First-principles data

Task: estimate the r²SCAN on HSE06 geometries result for a Si–Sc defect pair ($\mathrm{Si_{Hf}}$–$\mathrm{Sc_{Hf}}$) in monoclinic hafnium(IV) oxide (charge -2, spin 1/2, about C1 symmetry, nucleus: Hf with 7 O at 2.03 to 2.25 Å, 3.44 Å from the atom with the most spin) (remark: the isotropic part lacks core polarization).
Answer: A$_{iso}$(¹⁷⁷Hf) 13.6 MHz and ¹⁷⁷Hf anisotropic hyperfine parameter b (A∥ = a + 2b) 0.86 MHz